{"compound": "antifluorite disodium selenide", "method": "GLLB-SC", "average electron effective mass [m_0]": 0.31}